Computed values

- NbFe$_{4}$Ag (F$\bar{4}$3m): r2SCAN volume-normalised absorption cross-section of a small spherical particle in water over 400–700 nm 13 μm²/μm³, volume-normalised absorption cross-section of a small spherical particle in water over 700–1350 nm 4.1 μm²/μm³
- RhCu$_{2}$Zn$_{5}$ (I4/mmm): r2SCAN reflectance at 450 nm 48 %, reflectance at 550 nm 54 %, reflectance at 633 nm 74 %, reflectance at 650 nm 74 %